Computed values

gas-phase dissociative electron attachment e⁻ + AlMe2Et → AlMeEt⁻ + CH3; ωB97M-V//ωB97X-D3(BJ) (remark: not checked against measurements); Eth (thermochemical, 0 K): 2.64 eV
2-atom Sb cluster on the Ta(110) surface, most stable configuration found, no reaction with the surface; DFT-PBEsol (remark: the same calculation in r2SCAN+rVV10 missed its lab check); binding energy per atom relative to isolated adatoms (positive = bound): 0.02 eV; energy to remove one atom from the cluster as an isolated adatom: 0.04 eV; average energy per atom needed to remove all atoms of the cluster from the surface to vacuum as free atoms: 4.83 eV
clean (100)-oriented TiN surface, tricarbonyl(trimethylenemethane)ruthenium adsorbed on a full inhibitor layer of 3-hexyne (bound by hexyne → C6H9* + ½ H2; 2.8 per nm²), surface cell area 1.78 nm²; r²SCAN+rVV10 (remark: its electronic state is in doubt); d(O_ads–Ti_surf), shortest: 2.50 Å; height of the precursor Ru atom above the topmost heavy atom of the undisturbed layer: 0.6 Å; net charge of the adsorbed molecule by Bader charge analysis: -0.04 e
HfSi (space group #62), (1 1 0)-oriented surface, outer planes as cut: Hf/Si/Si/Hf at depths of 0.0/0.4/0.7/1.2 Å, axes: 6.9 × 3.8 × 5.2 Å; rev-vdW-DF2 (remark: not checked against measurements); workfunction: 4.0 eV
Ge, Si at an interstitial site, neutral defects at 1e20 cm⁻³; r²SCAN + T-matrix and Boltzmann transport (remark: this method missed its lab check); average inverse relaxation time for phonon-defect scattering at 0.5 THz: 0.11 ns⁻¹; average inverse relaxation time for phonon-defect scattering at 1 THz: 3.2 ns⁻¹; average inverse relaxation time for phonon-defect scattering at 1.5 THz: 85 ns⁻¹; average inverse relaxation time for phonon-defect scattering at 2 THz: 100 ns⁻¹; average inverse relaxation time for phonon-defect scattering at 3 THz: 86 ns⁻¹; average inverse relaxation time for phonon-defect scattering at 4 THz: 65 ns⁻¹
COH* → CO* + H* on Al/Co-terminated CoAl(110); rev-vdW-DF2; transition-state O–H bond length for the bond being broken: 1.29 Å; imaginary frequency of the transition state (magnitude, rigid slab): 1579 1/cm; q_ads(TS), net Bader charge: -0.69 e; change in forward activation energy on including zero-point energy: -0.20 eV
RhCl3 adsorbed on Rh(211); r²SCAN+rVV10//rev-vdW-DF2 (remark: the same calculation in rev-vdW-DF2 missed its lab check; some starts fell apart, so it may be short-lived; the slab's lower magnetic state isn't used); ΔE_ads (negative for stable adsorption): -6.70 eV; energy of formation from Rh(s), HCl(g) and H₂(g): -4.10 eV
low quartz (SiO₂), O vacancy complexed with an As substitutional on Si, total spin moment of 0 μB in the +1 charge state and 1 μB in the 0 charge state, with a metastable structure in the 0 charge state; DFT-HSE06 (remark: one vibration describes it poorly; from an extrapolated curve; such values missed their lab check); dimensionless Huang–Rhys coupling constant S for the defect relaxing in charge state 0 from its charge +1 geometry: 170
hydroxylated monoclinic ZrO2(001), with 7.5 bridging OH per nm², reaction O-H* + Hf(NMe2)4 → O-Hf(NMe2)3* + HNMe2 (first ligand exchange), 1.07 nm² cell; RPBE//r²SCAN+rVV10 (remark: r2SCAN+rVV10 missed its lab check on barriers; no saddle was found; the barrier from the intact adsorbed state is unknown); effective energy barrier including the desorption step (largest climb from any state to any later state): 0.50 eV
Mg₄BaSi₃ (space group #123), r2SCAN lattice parameters and atomic positions; r²SCAN + Boltzmann transport with a constant mean free path (remark: this method missed its lab check); apparent charge-carrier density from the modulus of the mean Hall constant at 295 K: 0.0979 ×10²² cm⁻³; ratio of Hall mobility to mean free path (in nm) at 295 K: 5.56 cm² V⁻¹ s⁻¹
clean molybdenum (110) surface, ordered monolayer of the carboxylic acid C13H23F3O2 (R-COOH → RCOO* + ½ H2, R = 12,12,12-trifluorododecyl), molecular coverage 4.77 nm⁻², 1 per periodic cell; r²SCAN+rVV10 on rev-vdW-DF2 geometries (remark: not checked against measurements; a carboxylate has bent over, and binds through its carbon too); energy change per molecule on reaction of the gas with the uncoated surface (negative if energy is released): -3.48 eV
Au (space group Fm-3m), slip by 1/6[11-2] on (111), beside an intrinsic fault, as in twinning; PBEsol on r²SCAN geometries (remark: not checked against measurements); unstable stacking energy measured from the perfect lattice, with relaxation only perpendicular to the slip plane: 106 mJ/m²; GSFE at full slip relative to the perfect crystal, out-of-plane relaxation only: 33.2 mJ/m²
amorphous In-Ga-Zn-O (In:Ga:Zn = 5:1:6), O atom (bonded to 1 Ga and 3 Zn; 3.54 Å from the defect) at an O vacancy (charge +2; the missing O was bonded to 2 In and 2 Zn; nearest metals In at 2.2 Å, Zn at 2.2 Å, Zn at 2.2 Å, In at 2.3 Å and Zn at 3.6 Å); DFT-r2SCAN (remark: such values missed their lab check; a learned potential made the glass; includes a lasting rearrangement of the glass); nuclear quadrupole coupling constant C_Q of ¹⁷O: -2.83 MHz; quadrupolar asymmetry: 0.60
TiAl₃ (space group #139), C at an interstitial site, D0_22 structure; r²SCAN + defect scattering theory (remark: not checked against measurements); Δρ0,avg/c in the dilute limit: 4.76 μΩ cm per at.%; dilute-limit defect resistivity per at.% for current along a: 4.27 μΩ cm per at.%; c-axis residual resistivity per atomic percent in the dilute limit: 5.76 μΩ cm per at.%
IrSi (space group #62), Ir–Si vacancy pair; DFT-PBEsol (remark: the same calculation in r2SCAN missed its lab check on diffusion in compounds; the perfect crystal would probably distort at 0 K; the crystal distorts easily, so it may depend on the cell; may not be converged with the cell's size); effective defect formation energy in the stoichiometric compound at 300 °C: 3.49 eV
SrHfO₃ in the perovskite structure with 1 Y and 1 F substituting for Hf and O, respectively, per 8 f.u., lowest-energy configuration found, zero stress, space group P1, pseudocubic axes a ≤ b ≤ c, single-domain response at 0 K and constant strain; DFT (LDA) (remark: the same calculation in r2SCAN+rVV10 missed its lab check); smallest principal value of the zero-frequency dielectric tensor: 24.4; second-largest principal static dielectric constant: 25.3; max. principal static k-value: 30.8